Simulation summary

With AM05, we obtain for YSc6InN8 in C2/m a hole conductivity effective mass (directional harmonic mean) of 0.379 m_e.
Calculations on Pb3SnI8 in P3m1 with r2SCAN meta-GGA (remark: doubtful) yield a hole conductivity effective mass (directional harmonic mean) of 2.029 m_e.
With DFT (PBE), we obtain for IrCo5 in Amm2 (at 1.5 GPa) a longest Ir–X distance (X = first-shell neighbor) of 2.586 Å and a dilatation ΔV/V of -0.688 %.
Calculations on CsLiTa2O6 in Amm2 with DFT (PBE) yield a mass density of 7.256 g/cm³, an average nearest-neighbor distance of 2.016 Å, a lattice parameter a of 7.982 Å, a lattice constant b of 5.783 Å, a cell length c of 5.927 Å and a mean Cs-site bond distance (CN = 7) of 2.913 Å.